{"compound": "calcium thorium nitride (Ca2ThN4)", "space_group": "C2/m", "method": "PBEsol", "magnetic moment [μB per atom]": 0.0}
{"compound": "sodium holmium chloride (Na3HoCl6)", "space_group": "R3", "method": "r²SCAN", "largest coupling of a longitudinal thickness vibration [%]": 0.1, "largest longitudinal piezoelectric strain coefficient [pC/N]": 2.3, "largest longitudinal piezoelectric stress coefficient [C/m²]": 0.03, "largest transverse coefficient e31,f of a clamped film [C/m²]": 0.07, "largest longitudinal piezoelectric voltage coefficient [mV m/N]": 39.3, "largest harvesting figure e31,f²/ε [GPa]": 0.1}
{"compound": "HfTiGaC", "space_group": "P-3m1", "method": "PBEsol with the coupling to phonons", "Sommerfeld coefficient γ [mJ/(mol K²)]": 3.52}
{"compound": "mercury tungsten oxide (Hg2WO4)", "space_group": "I222", "method": "r2SCAN+D4", "formation energy [eV per atom]": -1.4, "experiment": "Hg2WO4 (phase not stated): formation enthalpy -958 kJ/mol (298 K)"}
{"compound": "V2CuSi2", "space_group": "Immm", "method": "r²SCAN", "volume [Å³ per atom]": 13}
{"compound": "CuInSnTe4", "space_group": "I-4", "method": "r2SCAN+rVV10", "formation energy [eV per atom]": -0.3}
{"compound": "Bi2MgI2", "space_group": "R-3m", "method": "HSE06", "calculated least direct gap [eV]": 0.95}
{"compound": "MoO3·2H2O", "space_group": "P1", "method": "r2SCAN+rVV10", "formation energy [eV per atom]": -1.5, "experiment": "H2MoO4(H2O) (yellow, P21/c): formation enthalpy -331.4 kcal/mol, or -1.437 eV/atom (298 K)"}